Computed values

* NaLi(BF4)2 (P21/c): r2SCAN0 net magnetic moment μ 0.0 μ_B/atom
* SrCoRhSi₂ (#129): r2SCAN meta-GGA formation energy per atom -0.7 eV/atom
* MgInAlTe₄ (#82): HSEsol volume 33 Å3/atom
* Li₅BO₄ (#59): DFT (PBE) theoretical smallest direct gap 5.37 eV
* Hf₃Ta₂Ge₃C (#193), compare: elements: DFT (PBEsol) GGA-PBEsol atomic volume 15.77 Å3/atom, E_form at the PBEsol level -0.807 eV/atom
* YAu₈In (#83): DFT (PBE) volume 19 Å3/atom
* GdAlSi (#109): r2SCAN meta-GGA largest atomic magnetic moment 7.16 μB, μ0M 0.00 T, unsigned degree of spin polarisation at EF 0.0 %, ferromagnetic stabilization energy relative to the lowest competing magnetic order -31 meV per magnetic atom
* La₂MnCrO₆ (#14): r2SCAN meta-GGA net magnetic moment μ 0.0 μ_B/atom
* CoMnF₄ (#10): r2SCAN+U net magnetic moment μ 0.3 μ_B/atom
* Rb₃Mg₂Cl₂F₉ (#139): r2SCAN+rVV10 net magnetic moment μ 0.0 μ_B/atom
* Be₂SeS (#33): HSE06 hybrid DFT net magnetic moment μ 0.0 μ_B/atom
* BaAuAs (#194): HSEsol ρ_calc 8.53 g/cm³, E_compound − E_competing phases -168 meV atom⁻¹
* GdThSi4 (P6/mmm): r2SCAN meta-GGA incompressibility 100 GPa
* V₂Ni₃Si (#166): r2SCAN meta-GGA G 128 GPa, Young's modulus of elasticity 317 GPa
* K₂ZnSiTe₄ (#21): r2SCAN meta-GGA ρ_calc 4.36 g/cm³, E_compound − E_competing phases 62 meV atom⁻¹, cohesion energy 2.80 eV/atom
* Ag2CoBr4 (I-42m): r2SCAN+rVV10 net magnetic moment μ 0.0 μ_B/atom
* Ba₃Bi₂ (#164): HSE06 hybrid DFT theoretical electronic band gap 0.7 eV
* Ag₂Co₂SnS₅ (#5): r2SCAN meta-GGA largest atomic magnetic moment 2.21 μB, μ0M 0.00 T, ferromagnetic stabilization energy relative to the lowest competing magnetic order -91 meV per magnetic atom
* Gd4BiO4Br (Pmmn): r2SCAN+rVV10 formation energy per atom -3.1 eV/atom
* Mn₂WO₆ (#149): r2SCAN+rVV10 ρ_calc 6.79 g/cm³, E_compound − E_competing phases 47 meV atom⁻¹, cohesion energy 5.81 eV/atom
* BaSrOTe (P4/nmm): HSE06 hybrid DFT theoretical electronic band gap 2.5 eV
* Na2(ClO4)F (Ima2): DD-r2SCANH theoretical electronic band gap 11.2 eV
* Sr₃NCl₃ (#221): r2SCAN+rVV10 ρ_calc 3.45 g/cm³, E_compound − E_competing phases 162 meV atom⁻¹, cohesion energy 4.18 eV/atom
* TlAgCd₂S₄ (#112): r2SCAN+rVV10 net magnetic moment μ 0.0 μ_B/atom
* Ba₃Mn₉Sb₂As₆ (#119): r2SCAN+rVV10 net magnetic moment μ 0.2 μ_B/atom
* CsRbMo2F6 (F-43m): r2SCAN+U ρ_calc 4.52 g/cm³, E_compound − E_competing phases 265 meV atom⁻¹
* Cs₃InSn₄ (#63): r2SCAN meta-GGA formation energy per atom -0.3 eV/atom
* SrMn(PO4)2 (C2/m): r2SCAN+U net magnetic moment μ 0.0 μ_B/atom
* TlC₈F (#143), non-spin-polarized: r2SCAN+rVV10 ρ_calc 4.47 g/cm³, cohesion energy 6.84 eV/atom
* TlCdVO₄ (#146): r2SCAN meta-GGA theoretical smallest direct gap 3.57 eV
* UO2(OH)2·H2O (Pnc2), no spin: r2SCAN+rVV10 ρ_calc 4.74 g/cm³, cohesion energy 4.87 eV/atom; vs measured: UO3(H2O)2 (schoepite, Pbca): density 4.83 g/cm³ (X-ray density from cell)
* BeGaReO6 (P21): r2SCAN meta-GGA volume 14 Å3/atom